Simulation summary

AlTlSb2 (space group P-4m2)
functional: PBEsol
formation energy: 0.05 eV/atom

SnCuO3 (space group R32)
functional: MACE-MPA-0 (machine-learned potential)
formation energy: -1.22 eV/atom